Calculated properties

According to DFT (PBEsol), diffusion of the pair of substitutional Cl and a vacancy on N sites along the (11-22) twin boundary in WC-type TaN (remark: not checked against measurements; not relaxed in its magnetic state) has a defect formation energy at the boundary minus that of the same defect in bulk TaN of -5.01 eV.